## dissociation step H2(a) → 2 H(a) over Ir(111) with an adlayer of 7.8 CO per nm², 1.03 nm² of surface per periodic cell
optB88-vdW//rev-vdW-DF2 results
remark: the same calculation in rev-vdW-DF2 missed its lab check on clean surfaces' barriers; DFT didn't follow the whole path
ETS − EIS, with the adsorbed reactant as initial state: 0.21 eV
transition-state energy relative to the separately adsorbed products: 0.82 eV
Ea,app (from the gas-phase reactant): 0.13 eV

## reaction Ni(iPr-dad)2* → Ni(iPr-dad)* + iPr-dad* on Ni/Si-terminated NiSi(111) precovered with 7.8 Ni per nm², 1.54 nm² cell, iPr-dad: 1,4-diisopropyl-1,4-diazabutadiene
optB88-vdW//rev-vdW-DF2 results
remark: the same calculation in rev-vdW-DF2 missed its lab check on clean surfaces' barriers; DFT didn't follow the whole path
ETS − EIS, with the adsorbed reactant as initial state: 1.19 eV
Ea,app (from the gas-phase reactant): -1.90 eV

## decomposition of adsorbed Mo(acac)2 to adsorbed Mo(acac) and adsorbed acetylacetonate on Mo(111), acac: acetylacetonate
RPBE//rev-vdW-DF2 results
remark: an earlier saddle may be higher
ETS − EIS, with the adsorbed reactant as initial state: 0.37 eV

## reaction Ru(C6H6)(chd)* → Ru(cyclo[CH2CHCHCHCHCH])(C6H6)* + H* on Ru(10-15), chd: 1,3-cyclohexadiene
optB88-vdW//rev-vdW-DF2 results
remark: the same calculation in rev-vdW-DF2 missed its lab check; an adsorbate's ring lies on the surface, and has nearly left its metal; DFT didn't follow the whole path
ETS − EIS, with the adsorbed reactant as initial state: 0.45 eV

## dissociation step *RhCl(PF3)2 → *RhCl(PF3) + *PF3 on the (100) facet of Rh
rev-vdW-DF2 results
remark: this method missed its lab check; a bond is so stretched that an adsorbate may be little more than its pieces; it probably has a faster way to split
ETS − EIS, with the adsorbed reactant as initial state: 0.05 eV

## bond scission of adsorbed CH3C(CH3)NCCH3 that gives CH3C(CH3)N* and CH3C* on the Al-terminated (100) surface of NiAl
rev-vdW-DF2 results
remark: this method missed its lab check; a structure isn't fully relaxed
ETS − EIS, with the adsorbed reactant as initial state: 0.77 eV